Simulation summary

Within PBEsol, AgAl2O3Br in Cm (remark: doubtful) is found to have a harmonic average of the effective mass of holes over crystal directions of 0.566 m_e.
AuIn2 in Fm-3m (-0.8% uniaxial strain along [111]) was studied in PET-OMAD-S (machine-learned potential) (remark: without LO-TO splitting), where its maximum zone-center phonon frequency (no LO-TO splitting) equals 120 1/cm.
Within optB88-vdW, RhAl3 in C2/c (remark: doubtful: it relaxed to a cell whose proportions differ from the given one's by over 8%) is found to have a N(E) within ~0.2 eV of E_F of 0.311 states/eV per atom.
ordered Ge0.5Sn0.5S in C2/m was studied in PBEsol, where its cell volume per atom equals 21.4 A^3/atom.
Within PBEsol, NaAgTe in P63/mmc is found to have a Hill-averaged shear modulus G_H of 13.45 GPa, a Hill-averaged Young's modulus of 35.29 GPa, a C11 of 92.32 GPa, a C12 of 54.64 GPa and a C13 of 16.60 GPa.
Within modified Tersoff (force field), BC8 silicon ((111) in-plane biaxial strain of +1%) is found to have a strain energy of 1.188 meV/atom and a mean in-plane stress σ_∥ (positive = tensile) of 1.037 GPa.
Within r2SCAN, CaMgO2 (calcium magnesium oxide) in P3121 (remark: without LO-TO splitting) is found to have a maximum zone-center phonon frequency (no LO-TO splitting) of 644 1/cm.
Ir4Mg4AlB in C2/m was studied in PET-OMAD-S (machine-learned potential), where its incompressibility equals 134 GPa.
Mg3Y2Hf in P4/mmm was studied in WC, where its calculated band-gap energy equals 0.00 eV.
Within PBEsol, LiCu3SSe in P3m1 is found to have a m_e* of 0.21 m_e.
Rb2MnSnS4 in I-42m was studied in SevenNet-l3i5 (machine-learned potential), where its formation energy equals -0.82 eV/atom.
Within MACE-MPA-0 (machine-learned potential), Ba2SnGe in Amm2 is found to have a cell volume per atom of 36.7 A^3/atom.
Within PBEsol, BaCuSn in P63/mmc is found to have a lowest zone-center optical phonon frequency (negative if imaginary) of 52.86 1/cm, an e-ph resistivity at 300 K (I ∥ ab) of 25.32 μΩ-cm, a c-axis electron-phonon resistivity at 300 K of 159.2 μΩ-cm, a λ_e-ph of 0.482 and an electron mean free path at 300 K of 4.542 nm.
Within HSE06, IrNiIn4 in P4/mmm (remark: without LO-TO splitting) is found to have a maximum zone-center phonon frequency (no LO-TO splitting) of 177 1/cm.
Ca2Zn3Si in R-3m was studied in PBEsol, where its incompressibility equals 62 GPa.
RbAgPtF6 in P312 was studied in r2SCAN, where its calculated band-gap energy equals 2.71 eV.